First-principles data

Cu3 Mg16 O19 [#1] by r2SCAN+U (remark: the magnetic order is undecided) → net magnetic moment μ 0.08 Bohr magnetons per atom
Ca2 O5 Sc2 [#62] by r²SCAN → net magnetic moment μ 0.00 Bohr magnetons per atom
Mg3N6Te2 [C2/m] by r2SCAN+rVV10 → net magnetic moment μ 0.00 Bohr magnetons per atom
TaMoB [Fmmm] by r²SCAN → net magnetic moment μ 0.00 Bohr magnetons per atom
Mn4 Sn3 [#62] by r²SCAN → net magnetic moment μ 2.07 Bohr magnetons per atom
CsYSc4Zr2N8 [P21/m] by r²SCAN → net magnetic moment μ 0.00 Bohr magnetons per atom
Al1 Ir2 Zn1 [#225] by r²SCAN → net magnetic moment μ 0.00 Bohr magnetons per atom
K2 Nb1 O4 Ta1 [#51] by r2SCAN+rVV10 → net magnetic moment μ 0.00 Bohr magnetons per atom
Al1 Fe2 Ta1 [#139] by r²SCAN → net magnetic moment μ 0.00 Bohr magnetons per atom
Al1 Fe1 Ru1 V1 [#129] by r²SCAN (remark: the magnetic order is undecided) → net magnetic moment μ 0.00 Bohr magnetons per atom
C2 N1 O1 Zr4 [#166] by r²SCAN → net magnetic moment μ 0.00 Bohr magnetons per atom
Hf6OsSb2 [P-62m] by GGA-PBEsol → net magnetic moment μ 0.00 Bohr magnetons per atom
Na2 Ni1 Rh3 Si4 [#25] by r2SCAN+rVV10 → net magnetic moment μ 0.00 Bohr magnetons per atom
Al3 Cu1 O6 [#146] by r²SCAN → net magnetic moment μ 0.00 Bohr magnetons per atom
In3 Mn4 Pd9 [#139] by r²SCAN → net magnetic moment μ 0.00 Bohr magnetons per atom
cobalt blue (CoAl$_{2}$O$_{4}$) by r2SCAN+U → net magnetic moment μ 0.00 Bohr magnetons per atom
Al1 La3 [#139] by GGA-PBEsol → net magnetic moment μ 0.00 Bohr magnetons per atom
Cs3 P2 Ru4 Si2 Y1 [#63] by r2SCAN+rVV10 → net magnetic moment μ 0.00 Bohr magnetons per atom
Ba5 Pt1 Se4 [#87] by r2SCAN+rVV10 → net magnetic moment μ 0.00 Bohr magnetons per atom
Ti16N17 [P-3m1] by r2SCAN+rVV10 → net magnetic moment μ 0.00 Bohr magnetons per atom
Ta3Cd2C2 [R-3m] by r²SCAN → net magnetic moment μ 0.00 Bohr magnetons per atom
Cs2 Mo3 O10 [#15] by r²SCAN → net magnetic moment μ 0.00 Bohr magnetons per atom
In2 O40 Sn19 Sr19 [#1] by HSE06+D3 → net magnetic moment μ 0.00 Bohr magnetons per atom
CdZn4Be3Se8 [Cmm2] by r²SCAN → net magnetic moment μ 0.00 Bohr magnetons per atom
HgAs2O6 [P-31m] by r2SCAN+D4 → net magnetic moment μ 0.00 Bohr magnetons per atom
Ag1 Al2 P1 S1 Se1 [#5] by HSE → net magnetic moment μ 0.00 Bohr magnetons per atom
LaNiC2 [Amm2] by GGA-PBEsol → net magnetic moment μ 0.00 Bohr magnetons per atom
Cs1 F5 Si1 [#19] by r2SCAN+rVV10 → net magnetic moment μ 0.00 Bohr magnetons per atom
F4 In1 Li1 [#60] by r²SCAN → net magnetic moment μ 0.00 Bohr magnetons per atom
Cr1 Ge7 Ni8 O48 Te8 [#149] by r2SCAN+U (remark: the magnetic order is undecided) → net magnetic moment μ 0.08 Bohr magnetons per atom
C4 Hf1 Ti3 [#166] by GGA-PBEsol → net magnetic moment μ 0.00 Bohr magnetons per atom
C6 Nd1 Si1 [#191] by r2SCAN+rVV10 (remark: 4f moments left out) → net magnetic moment μ 0.00 Bohr magnetons per atom